First-principles data

formula, space group, functional, total magnetic moment per atom [Bohr magnetons per atom]
Pt4Zn11Al, C2/m, DFT (r2SCAN), 0.00
Ba2 Hf1 O3 Ru1 Si1, "P4/nmm, no. 129", DFT (r2SCAN), 0.00
Bi2 Hf3 N2, "R-3m, no. 166", DFT (r2SCAN), 0.00
Ca2CuNbO6, P21/c, DFT (r2SCAN), 0.00
La1 S1 Sc1 Si1, "Cmcm, no. 63", DFT (r2SCAN), 0.00
K1 O12 Pb5 Sc1, "Pnma, no. 62", r2SCAN+rVV10, 0.00
Ag1 Al3 Sc1, "Cmmm, no. 65", DFT (r2SCAN), 0.00
Al1 Cu2 In1 S4, "I-4, no. 82", r2SCANh, 0.00